r²SCAN ΔSCF on r²SCAN+rVV10 geometries run on hydroxylated monoclinic HfO2(-111), with 2.3 terminal OH and 2.3 bridging OH per nm², surface O atom (bonded to Hf, and to Ga of the adsorbate; 0.1 Å above the adsorbate-free surface's top heavy atom) beside the adsorbed product of the step O-H* + O-Ga(OH)2* → (O)2Ga(OH)* + H2O (earlier: GaMe3 binds at O-H and loses Me as CH4, then H2O replaces the grafted group's Me with OH, releasing CH4 (twice)), coverage 0.76 per nm² (remark: its lab check passed, but had no case like this; the product may have lower forms) finished: binding energy E_b of the oxygen 1s level with respect to the vacuum level of the surface without adsorbates (calibrated to one measured line) = 534.94 eV, ΔBE(O 1s) vs. the substrate peak = -0.26 eV, O 1s CLS in the initial-state approximation, relative to the substrate peak = -0.45 eV, screening component of the substrate-referenced oxygen 1s binding-energy shift = 0.19 eV